## Mn4SiTe2 (I4/mmm)
derived from the RPA on the spins' coupling (on r²SCAN+U's orbitals) results
ΔE$_{RPA}$ = E(FM) − E(lowest antiparallel order): 455 meV per magnetic atom

## Mg2VO3 (Pmma)
derived from the RPA on the spins' coupling (on r²SCAN+U's orbitals) results
ΔE$_{RPA}$ = E(FM) − E(lowest antiparallel order): 318 meV per magnetic atom

## orthorhombic CrOF (Pmn2$_1$)
derived from the RPA on the spins' coupling (on r²SCAN+U's orbitals) results
ΔE$_{RPA}$ = E(FM) − E(lowest antiparallel order): 10 meV per magnetic atom

## triclinic FeSeCl$_7$ (P1)
derived from the RPA on the spins' coupling (on r²SCAN+U's orbitals) results
remark: too small to rank the orders
ΔE$_{RPA}$ = E(FM) − E(lowest antiparallel order): 0.0 meV per magnetic atom

## Li2GaMoO4 (P2/c)
derived from the RPA on the spins' coupling (on r²SCAN+U's orbitals) results
ΔE$_{RPA}$ = E(FM) − E(lowest antiparallel order): 902 meV per magnetic atom

## monoclinic NiH$_6$C$_4$O$_6$ (P2$_1$/c)
derived from the RPA on the spins' coupling (on r²SCAN+U's orbitals) results
ΔE$_{RPA}$ = E(FM) − E(lowest antiparallel order): 8 meV per magnetic atom

## Ni6O5(OH)2 (R-3m)
derived from the RPA on the spins' coupling (on r²SCAN+U's orbitals) results
ΔE$_{RPA}$ = E(FM) − E(lowest antiparallel order): 93 meV per magnetic atom

## hohmannite (Fe$_2$O(SO$_4$)$_2$·8H$_2$O)
derived from the RPA on the spins' coupling (on r²SCAN+U's orbitals) results
ΔE$_{RPA}$ = E(FM) − E(lowest antiparallel order): 117 meV per magnetic atom